formula & symmetry & case & theory & remark & WF [eV] \\
\hline
BiSbSc$_2$ & Pbcm & (010) surface, 7.2 Å film & LDA & - & 4.93 \\
FSeTe & P-1 & two-dimensional structure, 1 layer & r2SCAN+D3(BJ) & doubtful & 5.41 \\